Computed values

| Crystal | Space group | Method | N(E) within ~0.2 eV of EF [states/eV per atom] | Mean Fermi velocity ⟨vF⟩ [10⁵ m/s] | VRH shear modulus G [GPa] | VRH-averaged elastic modulus E [GPa] | Elastic stiffness constant C11 [GPa] | Elastic stiffness constant C12 [GPa] |
|---|---|---|---|---|---|---|---|---|
| Hf2CrPd | Fm-3m | r²SCAN | 0.600 | 3.064 | 60.81 | 162.0 | 265.1 | 109.2 |